Calculated properties

1. K$_2$Au$_3$, slab model of the (100) surface, thickness ~7 Å, Cu replacing the outermost Au atoms: PBEsol vacuum work function 2.69 eV
2. TeSe$_5$ (P1, triclinic), neutral Te vacancy defect (v$_\text{Te}$), Te-rich case, periodic cell with 30 atoms: PET-OMat-S (machine-learned potential) defect formation energy 1.12 eV